Relaxed structures from a DFT study of these cases:
- a Ga vacancy with added 2 H near the interface of amorphous Al2O3 on amorphous InGaZnO4
- a Ga vacancy near the interface of amorphous Al2O3 on amorphous InGaZnO4

They can include metastable forms and reference structures, such as a clean host or a free molecule. Learned potentials proposed many of the starting structures, and made any amorphous part.

A periodic cell (Al52Ga19H2In20O158Zn20, charge +1), relaxed in r2SCAN:
271
Lattice="11 0 0 0 11 0 0 0 25.6374" pbc="T T T"
O 7.59 9.475 0.243
Ga 8.299 3.728 0.314
O 0.284 9.91 0.267
In 2.583 3.936 0.502
Zn 6.923 0.235 0.68
Zn 3.557 0.514 0.679
O 5.716 7.178 0.671
Ga 5.703 5.291 1.09
O 8.979 5.31 1.074
In 10.953 6.134 1.143
In 3.588 7.501 1.103
O 1.398 7.704 1.137
In 9.42 9.076 1.087
O 5.868 3.214 1.189
O 3.849 5.371 1.334
O 3.088 2.179 1.639
O 9.073 2.645 1.626
Zn 10.976 2.884 1.648
O 3.352 9.798 1.621
O 0.408 0.965 1.768
Zn 1.476 9.614 1.859
O 0.921 4.468 2.171
O 5.828 0.265 2.357
O 8.817 10.551 2.546
Ga 5.805 2.092 2.583
O 9.644 7.507 2.556
O 6.407 5.543 2.889
Zn 8.453 5.773 2.923
Ga 10.391 0.291 3.128
O 4.313 7.684 3.12
Ga 2.841 1.993 3.431
Zn 8.84 2.835 3.526
O 0.407 9.698 3.51
In 4.299 9.867 3.511
O 1.075 6.722 3.733
O 7.146 2.064 3.862
O 4.59 2.668 3.889
Ga 1.331 4.871 3.948
Zn 4.991 4.677 3.983
Ga 10.728 7.952 4
O 2.914 0.342 4.194
O 9.332 4.528 4.245
In 7.415 10.898 4.196
O 1.628 2.989 4.346
Zn 2.895 7.115 4.325
In 6.053 7.31 4.328
O 10.076 1.416 4.547
O 6.05 9.373 4.487
O 3.201 5.172 4.565
Zn 1.612 10.117 5.029
O 7.93 6.915 5.092
O 3.009 8.817 5.195
Ga 5.701 2.388 5.501
Zn 0.056 2.909 5.613
O 6.143 4.198 5.575
O 8.703 10.063 5.677
O 10.682 8.14 5.802
O 0.8 4.87 5.855
O 6.536 0.852 5.961
In 8.297 4.996 5.962
O 5.056 6.785 6.16
In 2.717 3.988 6.304
O 4.061 2.302 6.538
In 9.783 0.495 6.664
Zn 0.329 6.514 6.71
In 8.669 8.215 6.741
O 0.867 10.707 6.742
Zn 2.66 0.862 7.002
O 9.669 2.593 7.046
In 3.939 8.264 7.017
O 1.427 2.485 7.131
O 4.169 10.367 7.344
Zn 5.678 5.337 7.353
O 9.476 6.25 7.369
O 1.814 7.608 7.627
In 6.383 10.742 7.668
O 7.457 4.492 7.81
Ga 0.804 9.183 7.827
O 3.892 4.475 8.022
O 6.952 8.723 7.957
O 8.351 0.407 8.295
Ga 4.29 2.603 8.453
In 8.023 2.58 8.503
O 10.094 8.953 8.488
O 6.008 1.955 8.55
In 0.208 2.994 8.761
O 3.175 1.124 9.046
Zn 8.673 5.5 9.012
O 4.195 8.386 9.194
Ga 3.75 10.239 9.207
O 5.738 5.944 9.326
O 1.871 9.696 9.353
O 10.762 1.064 9.477
O 9.46 3.801 9.639
Zn 2.238 7.58 9.652
Ga 4.18 5.169 9.84
O 5.552 10.791 9.834
In 6.252 7.876 9.865
Zn 1.446 0.455 10.034
O 1.666 3.822 9.978
Ga 9.988 7.97 10.079
O 8.383 7.031 10.17
In 9.113 0.067 10.265
O 4.426 3.316 10.312
O 0.445 6.948 10.381
O 7.882 1.734 10.641
Zn 5.912 1.77 10.588
O 3.045 6.23 10.769
O 6.298 9.903 10.751
Ga 2.801 2.89 11.176
O 9.762 9.404 11.291
In 1.188 5.311 11.546
O 2.065 1.291 11.619
H 3.853 8.743 11.551
In 9.175 2.966 11.699
O 3.521 9.618 11.817
Zn 7.86 6.435 12.019
O 6.149 7.504 12.08
O 5.151 1.361 12.303
O 10.954 3.697 12.266
O 8.102 4.622 12.397
Zn 5.238 10.45 12.424
O 2.777 4.097 12.53
O 10.053 1.042 12.657
H 3.567 6.914 12.658
Ga 0.88 1.22 13.006
Ga 9.878 9.024 13.123
Ga 2.367 9.157 13.3
O 3.324 7.457 13.424
O 8.49 7.803 13.363
O 0.627 8.324 13.374
O 0.648 5.637 13.613
Ga 5.962 2.114 13.716
Ga 6.682 8.231 13.707
O 7.801 2.263 13.779
Zn 3.982 4.372 13.865
O 1.594 10.768 13.893
O 5.851 3.932 13.97
O 6.298 10.052 14.007
Al 0.099 4.025 14.057
Al 7.774 4.133 14.054
O 0.945 2.471 14.308
Al 0.688 7.026 14.606
O 9.602 10.011 14.637
In 9.319 1.107 14.77
O 9.464 3.864 14.834
O 7.495 5.628 15.032
O 3.178 9.237 15.06
Al 3.704 7.52 15.32
O 5.747 7.58 15.26
O 5.346 1.429 15.357
O 4.122 5.712 15.352
O 10.281 7.27 15.619
Al 2.017 10.448 15.649
Al 6.213 10.877 15.601
O 3.142 3.437 15.714
O 2.014 6.815 15.702
Al 5.845 5.708 15.807
O 0.727 4.277 16.017
Al 8.716 6.518 16.016
Al 1.395 2.513 16.054
Al 2.433 5.091 16.106
Al 9.887 9.002 16.099
O 7.824 0.334 16.177
O 2.299 1.031 16.286
Al 4.631 2.74 16.418
O 8.233 8.249 16.37
O 0.547 9.672 16.366
O 10.545 1.902 16.454
Al 9.804 3.588 16.665
O 5.772 4.095 16.728
O 5.567 9.74 16.768
Al 6.556 8.207 16.934
O 8.085 2.83 17.227
O 8.953 5.171 17.179
O 3.973 7.673 17.294
O 6.652 6.371 17.384
Al 7.292 4.363 17.613
Al 7.897 1.161 17.748
O 2.781 10.184 17.666
Al 4.236 9.316 17.848
O 4.306 1.967 17.936
O 2.532 5.222 17.86
O 1.561 2.607 18.025
Al 2.653 1.07 18.143
Al 1.036 9.594 18.077
Al 2.766 6.888 18.356
O 10.338 3.528 18.484
O 10.212 9.109 18.517
O 6.492 0.542 18.634
Al 10.898 1.8 18.629
O 1.406 7.961 18.574
O 9.337 0.813 18.718
Al 1.17 4.313 18.667
O 6.758 8.505 18.711
O 0.908 0.226 18.807
O 0.137 5.76 18.887
Al 9.472 5.063 19.219
Al 7.222 6.792 19.157
O 7.495 4.748 19.331
O 8.962 6.852 19.334
Al 10.717 7.452 19.273
Al 5.138 1.525 19.478
O 4.568 9.351 19.634
Al 9.49 10.306 19.635
Al 6.397 9.975 19.795
O 3.356 0.9 19.882
O 3.483 6.737 19.962
O 0.465 1.93 20.425
O 1.896 4.245 20.356
O 5.972 6.394 20.362
O 6.01 2.811 20.457
O 8.011 10.184 20.504
Al 0.992 0.211 20.708
Al 6.175 4.629 20.8
Al 4.864 7.766 20.76
O 2.085 9.769 20.843
O 5.585 0.36 20.878
O 9.791 4.717 20.944
Al 3.775 10.484 20.948
O 0.128 7.49 21.003
Al 2.968 5.476 21.08
O 10.464 10.374 21.062
Al 1.306 2.997 21.487
O 6.219 8.789 21.459
O 4.397 4.573 21.647
Al 6.616 1.665 21.825
Al 0.069 5.795 21.821
Al 1.682 8.184 21.78
O 3.628 8.249 22.02
Al 7.611 9.622 22.136
O 1.837 6.285 22.167
O 8.284 2.339 22.251
O 7.21 4.855 22.311
Al 8.896 4.195 22.397
O 1.01 0.49 22.519
O 2.704 2.46 22.508
O 0.437 3.969 22.644
O 3.88 10.937 22.761
Al 4.157 3.369 22.927
Al 10.623 10.249 22.863
O 7.003 0.104 23.01
O 9.079 9.079 22.985
O 5.625 2.397 23.133
O 9.799 5.947 23.095
Al 2.478 0.854 23.312
O 0.788 8.875 23.282
O 5.042 6.441 23.608
Al 6.594 5.756 23.72
Al 4.158 7.909 23.65
Al 5.363 10.828 23.744
Al 9.288 7.467 23.771
Al 8.716 1.715 23.874
O 10.016 0.526 24.188
O 9.324 3.535 24.213
O 7.593 7.164 24.207
Al 0.111 3.921 24.341
O 5.378 9.124 24.261
O 4.071 3.471 24.695
O 2.845 8.052 24.785
O 2.15 0.518 24.97
Al 5.725 2.645 25.03
Al 1.059 8.402 25.021
O 6.696 4.597 25.104
O 5.204 0.806 25.234
O 7.513 1.945 25.183
O 1.014 5.139 25.21
O 10.278 7.67 25.237
Al 6.571 8.218 25.218
O 0.59 2.567 25.363
Al 0.449 0.735 25.523

A periodic cell (Al52Ga19H2In20O158Zn20, net moment 1 μB), relaxed in r2SCAN:
271
Lattice="11 0 0 0 11 0 0 0 25.6374" pbc="T T T"
O 7.588 9.483 0.215
Ga 8.292 3.748 0.321
O 0.288 9.921 0.254
In 2.569 3.944 0.48
Zn 6.936 0.247 0.669
Zn 3.559 0.524 0.661
O 5.709 7.189 0.669
Ga 5.693 5.298 1.089
O 8.955 5.329 1.099
In 3.567 7.498 1.091
O 1.382 7.713 1.129
In 9.415 9.085 1.076
O 5.872 3.212 1.186
In 10.934 6.146 1.157
O 3.838 5.375 1.303
O 3.077 2.196 1.605
O 9.066 2.66 1.626
O 3.346 9.784 1.557
Zn 10.971 2.894 1.653
O 0.395 0.973 1.753
Zn 1.471 9.624 1.87
O 0.908 4.486 2.174
O 5.805 0.271 2.315
O 8.801 10.573 2.502
Ga 5.804 2.09 2.585
O 9.641 7.528 2.555
O 6.374 5.54 2.883
Zn 8.432 5.797 2.969
Ga 10.377 0.286 3.111
O 4.249 7.68 3.114
Ga 2.821 2.007 3.399
Zn 8.811 2.842 3.527
O 0.409 9.715 3.529
In 4.286 9.864 3.452
O 1.063 6.739 3.74
O 7.14 2.016 3.874
O 4.571 2.647 3.879
Zn 4.97 4.653 3.995
Ga 1.337 4.886 3.957
Ga 10.72 7.976 4.009
O 2.878 0.318 4.052
In 7.378 10.875 4.186
O 1.621 2.999 4.327
O 9.287 4.521 4.276
In 5.985 7.285 4.328
Zn 2.864 7.14 4.369
O 6.034 9.34 4.399
O 10.077 1.435 4.517
O 3.191 5.186 4.57
O 7.87 6.871 5.064
Zn 1.634 10.225 5.07
O 2.991 8.865 5.213
Ga 5.647 2.346 5.519
O 6.134 4.154 5.534
Zn 0.046 2.932 5.601
O 8.738 10.03 5.551
O 10.594 8.079 5.808
O 0.788 4.87 5.859
O 6.39 0.745 5.957
In 8.197 4.947 5.984
O 5.025 6.865 6.191
In 2.717 3.973 6.335
In 9.752 0.508 6.558
O 4.066 2.275 6.594
Zn 0.219 6.475 6.732
In 8.598 8.21 6.677
O 0.793 10.695 6.75
O 9.613 2.619 7.015
O 1.378 2.466 7.108
In 3.828 8.308 7.053
Zn 2.663 0.912 7.333
Zn 5.591 5.454 7.448
O 9.349 6.24 7.413
O 1.701 7.598 7.646
O 3.962 10.361 7.685
O 7.327 4.416 7.824
In 6.179 10.761 7.776
O 3.914 4.556 7.94
O 6.956 8.758 7.944
Ga 0.785 9.224 7.897
O 8.311 0.387 8.145
In 7.986 2.523 8.521
Ga 4.4 2.81 8.489
O 5.986 1.838 8.639
O 10.049 9.013 8.565
In 0.12 2.999 8.721
Zn 8.472 5.47 9.046
O 3.129 1.567 9.239
O 4.064 8.082 9.187
O 10.832 1.056 9.439
O 5.937 6.079 9.375
O 1.803 9.728 9.395
Zn 2.272 7.272 9.575
O 9.342 3.749 9.674
Ga 3.72 9.883 9.691
O 1.524 3.919 9.912
In 6.275 8.084 9.865
O 5.586 10.328 9.912
In 9.234 10.903 9.977
Zn 1.518 0.467 10.111
Ga 10.036 7.93 10.093
O 4.578 3.473 10.33
O 0.484 6.886 10.341
O 8.44 7.001 10.273
Zn 5.966 1.297 10.542
Ga 4.686 5.331 10.469
O 7.957 1.474 10.612
Ga 2.837 2.891 10.798
O 3.062 6.108 10.925
O 9.771 9.38 11.281
In 1.083 5.234 11.528
O 2 1.488 11.614
O 3.383 9.815 11.607
In 9.107 2.783 11.748
O 6.163 8.473 11.943
Zn 8.213 6.35 12.09
H 6.259 4.984 12.209
O 5.49 5.591 12.159
O 5.226 1.16 12.265
O 10.773 3.775 12.311
Zn 5.207 10.193 12.273
O 2.837 4.1 12.378
O 7.975 4.526 12.403
H 3.535 7.054 12.519
O 10.113 1.046 12.771
Ga 0.93 1.292 13.038
Ga 9.926 9.054 13.103
Ga 2.435 9.251 13.111
O 3.368 7.563 13.329
O 0.661 8.351 13.308
O 8.513 7.761 13.35
Zn 4.276 4.693 13.491
O 0.71 5.639 13.603
Ga 5.97 1.941 13.685
Ga 6.76 8.386 13.701
O 7.83 2.185 13.757
O 1.587 10.789 13.852
O 5.864 3.737 14.083
Al 7.731 4.035 14.106
Al 0.065 4.066 14.085
O 6.383 10.162 14.062
O 1.041 2.595 14.279
Al 0.747 7.071 14.546
O 9.585 9.954 14.645
In 9.339 1.052 14.798
O 9.438 3.888 14.849
O 7.478 5.596 15.02
O 3.225 9.29 14.984
O 4.162 5.736 15.221
Al 3.737 7.572 15.212
O 5.795 7.622 15.207
O 5.362 1.412 15.389
O 2.069 6.846 15.64
O 10.32 7.252 15.562
Al 2.036 10.455 15.572
Al 6.248 10.9 15.651
O 3.125 3.455 15.766
Al 5.844 5.753 15.815
Al 1.448 2.562 16.038
O 0.706 4.317 16.031
Al 2.479 5.111 16.033
Al 8.748 6.495 15.951
Al 9.924 8.969 16.109
O 7.872 0.332 16.227
O 2.277 1.028 16.259
O 0.586 9.66 16.325
O 10.565 1.923 16.419
Al 4.652 2.786 16.362
O 8.273 8.211 16.357
Al 9.825 3.607 16.66
O 5.758 4.153 16.754
O 5.606 9.743 16.791
Al 6.597 8.223 16.924
O 8.086 2.86 17.22
O 8.96 5.196 17.172
O 3.997 7.684 17.25
O 6.646 6.405 17.383
Al 7.295 4.396 17.603
O 2.812 10.203 17.66
Al 7.922 1.198 17.764
O 2.545 5.257 17.804
Al 4.254 9.319 17.825
O 4.33 1.989 17.896
O 1.575 2.619 18.014
Al 1.072 9.618 18.036
Al 2.684 1.089 18.098
Al 2.786 6.91 18.311
O 10.351 3.543 18.471
O 1.423 7.983 18.546
O 10.22 9.124 18.461
O 6.513 0.57 18.63
Al 10.929 1.819 18.62
Al 1.191 4.342 18.61
O 9.362 0.845 18.724
O 6.805 8.529 18.706
O 0.919 0.232 18.791
O 0.151 5.78 18.859
Al 7.243 6.815 19.15
Al 9.489 5.083 19.2
Al 10.737 7.471 19.245
O 7.508 4.777 19.322
O 8.984 6.872 19.335
Al 5.148 1.555 19.444
O 4.59 9.363 19.617
Al 9.509 10.317 19.607
Al 6.416 9.998 19.774
O 3.373 0.927 19.851
O 3.496 6.756 19.926
O 1.903 4.267 20.319
O 0.482 1.938 20.415
O 6.021 2.833 20.438
O 5.986 6.418 20.353
O 8.03 10.21 20.49
Al 1.008 0.218 20.687
Al 4.873 7.789 20.74
Al 6.184 4.651 20.783
O 2.114 9.786 20.831
O 5.592 0.384 20.857
O 9.805 4.731 20.926
Al 3.797 10.52 20.918
Al 2.976 5.497 21.043
O 0.149 7.51 20.975
O 10.486 10.366 21.035
O 6.228 8.813 21.446
Al 1.317 3.024 21.459
O 4.401 4.593 21.624
Al 6.618 1.685 21.809
Al 0.077 5.816 21.799
Al 1.699 8.199 21.764
O 3.637 8.237 22.009
O 1.845 6.292 22.143
Al 7.62 9.644 22.118
O 8.291 2.356 22.238
O 7.217 4.872 22.298
Al 8.905 4.213 22.38
O 1.017 0.492 22.5
O 2.711 2.476 22.482
O 0.444 3.981 22.631
O 3.888 10.953 22.738
Al 10.633 10.259 22.842
Al 4.161 3.391 22.909
O 7.001 0.118 22.994
O 9.084 9.093 22.968
O 5.633 2.427 23.116
O 9.804 5.97 23.07
Al 2.483 0.869 23.291
O 0.791 8.881 23.267
O 5.043 6.436 23.611
Al 4.154 7.901 23.642
Al 6.599 5.759 23.715
Al 5.364 10.828 23.729
Al 9.286 7.483 23.758
Al 8.723 1.737 23.864
O 10.02 0.542 24.168
O 9.322 3.559 24.202
O 7.592 7.171 24.198
O 5.369 9.124 24.248
Al 0.109 3.935 24.328
O 4.068 3.481 24.677
O 2.832 8.035 24.766
O 2.15 0.54 24.948
Al 5.724 2.653 25.018
Al 1.053 8.408 25.014
O 6.693 4.603 25.1
O 5.204 0.817 25.208
O 7.517 1.956 25.171
O 0.995 5.156 25.207
O 10.27 7.68 25.225
Al 6.564 8.222 25.209
O 0.582 2.582 25.355
Al 0.451 0.747 25.512

A periodic cell (Al52Ga19H2In20O158Zn20, charge +2, net moment 1 μB), relaxed in r2SCAN:
271
Lattice="11 0 0 0 11 0 0 0 25.6374" pbc="T T T"
O 7.595 9.473 0.239
Ga 8.29 3.729 0.288
O 0.284 9.906 0.261
In 2.586 3.939 0.504
Zn 6.914 0.22 0.697
Zn 3.553 0.513 0.685
O 5.716 7.174 0.673
Ga 5.698 5.288 1.097
O 8.983 5.297 1.076
In 3.588 7.503 1.107
O 1.4 7.705 1.138
In 9.422 9.078 1.089
O 5.86 3.213 1.188
In 10.963 6.135 1.155
O 3.846 5.373 1.336
O 3.075 2.178 1.64
O 9.086 2.697 1.633
Zn -0.001 2.877 1.648
O 3.351 9.793 1.619
O 0.39 0.959 1.76
Zn 1.475 9.614 1.862
O 0.925 4.468 2.171
O 5.817 0.267 2.362
O 8.806 10.566 2.53
Ga 5.802 2.095 2.585
O 9.64 7.503 2.552
O 6.406 5.54 2.891
Zn 8.445 5.781 2.93
Ga 10.384 0.284 3.13
O 4.309 7.681 3.122
Ga 2.839 1.994 3.436
Zn 8.842 2.834 3.542
O 0.397 9.695 3.507
In 4.29 9.865 3.516
O 1.067 6.718 3.724
O 7.149 2.063 3.853
O 4.588 2.67 3.89
Zn 4.986 4.679 3.988
Ga 1.328 4.87 3.952
Ga 10.721 7.948 4.001
O 2.902 0.339 4.188
O 9.331 4.533 4.24
In 7.403 10.897 4.19
O 1.622 2.99 4.347
Zn 2.886 7.114 4.322
In 6.048 7.311 4.333
O 10.076 1.422 4.539
O 6.042 9.371 4.49
O 3.197 5.173 4.568
Zn 1.604 10.117 5.03
O 7.931 6.913 5.084
O 3 8.815 5.192
Ga 5.69 2.389 5.505
Zn 0.06 2.911 5.621
O 6.141 4.197 5.577
O 8.708 10.059 5.653
O 10.677 8.136 5.803
O 0.797 4.874 5.858
O 6.526 0.85 5.951
In 8.302 4.997 5.962
O 5.053 6.785 6.164
In 2.714 3.994 6.312
O 4.054 2.303 6.539
In 9.776 0.498 6.644
Zn 0.326 6.516 6.718
In 8.665 8.22 6.735
O 0.859 10.71 6.741
Zn 2.65 0.864 7.011
O 9.665 2.595 7.04
In 3.927 8.262 7.015
O 1.424 2.489 7.137
O 4.158 10.365 7.348
Zn 5.679 5.337 7.35
O 9.47 6.254 7.372
O 1.807 7.613 7.631
In 6.368 10.742 7.659
O 7.457 4.491 7.806
Ga 0.799 9.19 7.833
O 3.895 4.477 8.024
O 6.95 8.727 7.954
O 8.343 0.406 8.268
O 6.006 1.952 8.545
Ga 4.289 2.602 8.453
In 8.021 2.577 8.5
O 10.086 8.962 8.493
In 0.201 2.992 8.766
Zn 8.667 5.496 9.013
O 3.172 1.127 9.053
O 4.188 8.382 9.197
Ga 3.744 10.241 9.213
O 5.746 5.943 9.323
O 1.867 9.698 9.358
O 10.753 1.066 9.488
O 9.45 3.796 9.642
Zn 2.245 7.585 9.654
Ga 4.188 5.168 9.839
O 5.551 10.786 9.83
In 6.254 7.877 9.859
Zn 1.436 0.453 10.043
O 1.66 3.821 9.982
Ga 9.99 7.965 10.078
In 9.1 0.039 10.222
O 8.386 7.028 10.172
O 4.431 3.316 10.31
O 0.454 6.952 10.38
O 7.886 1.713 10.633
Zn 5.916 1.762 10.583
O 6.299 9.899 10.746
O 3.052 6.228 10.77
Ga 2.805 2.884 11.164
O 9.761 9.405 11.286
In 1.192 5.316 11.543
O 2.063 1.294 11.622
H 3.857 8.745 11.55
In 9.172 2.943 11.701
O 3.526 9.621 11.816
Zn 7.862 6.43 12.019
O 6.157 7.499 12.08
O 5.154 1.362 12.299
O 10.934 3.728 12.268
O 8.108 4.618 12.395
Zn 5.244 10.452 12.423
O 2.784 4.097 12.52
O 10.063 1.063 12.681
H 3.574 6.916 12.664
Ga 0.89 1.224 13.018
Ga 9.881 9.022 13.112
Ga 2.373 9.162 13.297
O 3.329 7.461 13.427
O 8.496 7.795 13.364
O 0.633 8.326 13.369
O 0.687 5.635 13.623
Ga 5.964 2.118 13.71
Ga 6.688 8.232 13.708
O 7.803 2.269 13.779
Zn 3.98 4.371 13.866
O 1.595 10.769 13.897
O 5.852 3.937 13.966
O 6.303 10.051 14.006
Al 0.101 4.036 14.06
Al 7.778 4.133 14.055
O 0.963 2.493 14.304
Al 0.704 7.033 14.603
O 9.6 10.011 14.624
In 9.319 1.107 14.77
O 9.469 3.878 14.838
O 7.498 5.625 15.038
O 3.182 9.242 15.061
Al 3.71 7.526 15.319
O 5.754 7.58 15.263
O 5.351 1.433 15.352
O 4.123 5.715 15.352
O 10.29 7.269 15.61
Al 2.017 10.449 15.648
Al 6.218 10.881 15.597
O 3.144 3.442 15.715
O 2.019 6.825 15.716
Al 5.846 5.711 15.807
O 0.727 4.282 16.036
Al 8.727 6.516 16.006
Al 1.4 2.517 16.052
Al 2.435 5.097 16.105
Al 9.888 9.002 16.075
O 7.829 0.34 16.177
O 2.3 1.031 16.285
Al 4.637 2.743 16.413
O 8.243 8.245 16.371
O 0.543 9.675 16.366
O 10.552 1.908 16.455
Al 9.815 3.598 16.665
O 5.776 4.099 16.728
O 5.578 9.745 16.77
Al 6.565 8.21 16.934
O 8.095 2.842 17.229
O 8.968 5.185 17.19
O 3.982 7.679 17.294
O 6.657 6.372 17.391
Al 7.297 4.375 17.609
Al 7.902 1.17 17.745
O 2.781 10.182 17.669
Al 4.243 9.323 17.845
O 4.311 1.966 17.928
O 2.526 5.227 17.863
O 1.566 2.603 18.028
Al 2.66 1.071 18.138
Al 1.035 9.597 18.074
Al 2.77 6.896 18.343
O 10.348 3.536 18.487
O 10.213 9.109 18.529
O 6.5 0.549 18.637
Al 10.902 1.799 18.623
O 1.399 7.958 18.573
O 9.34 0.818 18.719
Al 1.177 4.302 18.664
O 6.773 8.508 18.714
O 0.908 0.224 18.811
O 0.145 5.755 18.945
Al 9.465 5.048 19.236
Al 7.224 6.795 19.159
Al 10.712 7.458 19.249
O 7.502 4.752 19.333
O 8.972 6.85 19.361
Al 5.143 1.534 19.468
O 4.576 9.357 19.635
Al 9.491 10.313 19.636
Al 6.405 9.981 19.791
O 3.36 0.911 19.878
O 3.488 6.744 19.951
O 0.462 1.927 20.43
O 1.903 4.234 20.351
O 5.973 6.397 20.363
O 6.005 2.817 20.455
O 8.015 10.193 20.513
Al 0.997 0.209 20.706
Al 6.17 4.632 20.797
Al 4.868 7.774 20.758
O 2.104 9.776 20.847
O 5.586 0.366 20.877
Al 3.792 10.507 20.942
O 9.778 4.688 20.961
Al 2.979 5.469 21.046
O 0.144 7.479 21.003
O 10.479 10.345 21.059
Al 1.32 2.985 21.487
O 6.218 8.794 21.463
O 4.39 4.574 21.645
Al 6.605 1.665 21.82
Al 0.053 5.739 21.842
Al 1.718 8.22 21.798
O 3.628 8.228 22.029
O 1.814 6.301 22.11
Al 7.612 9.622 22.141
O 8.273 2.328 22.246
O 7.195 4.851 22.312
Al 8.859 4.162 22.398
O 1.01 0.486 22.519
O 2.713 2.447 22.504
O 0.479 3.989 22.646
O 3.887 10.93 22.76
Al 4.158 3.368 22.928
Al 10.623 10.247 22.866
O 7.01 0.107 23.02
O 9.084 9.07 22.98
O 5.625 2.396 23.136
O 9.796 5.95 23.096
Al 2.482 0.845 23.313
O 0.791 8.87 23.278
O 5.034 6.429 23.613
Al 6.589 5.755 23.724
Al 4.167 7.905 23.661
Al 9.284 7.465 23.781
Al 5.367 10.825 23.751
Al 8.697 1.685 23.867
O 10.009 0.514 24.18
O 9.323 3.527 24.191
O 7.59 7.16 24.211
Al 0.11 3.916 24.34
O 5.381 9.12 24.266
O 4.068 3.47 24.695
O 2.841 8.041 24.779
O 2.15 0.513 24.97
Al 5.717 2.638 25.035
Al 1.059 8.398 25.027
O 6.698 4.596 25.104
O 5.205 0.803 25.239
O 7.518 1.946 25.193
O 1.01 5.136 25.21
O 10.279 7.665 25.241
Al 6.573 8.215 25.226
O 0.581 2.558 25.355
Al 0.448 0.729 25.518
